Calculated properties

compound & symmetry & case & theory & distance from P to Hf (the 3rd nearest Hf among the neighbors of P and of its starting site) [Å] & stretching force constant between P and Hf (the 3rd nearest Hf among the neighbors of P and of its starting site) [eV/Å²] & distance from P to O (the 5th nearest O among the neighbors of P and of its starting site) [Å] & stretching force constant between P and O (the 5th nearest O among the neighbors of P and of its starting site) [eV/Å²] \\
\hline
monoclinic HfO$_2$ & P2$_1$/c & P on the O site (P$_{O}$), O site with CN = 3, charge q = +5, P off-site after optimization, akin to a close interstitial–vacancy pair & r2SCAN & 2.81 & 6.1 & 3.04 & 0.1 \\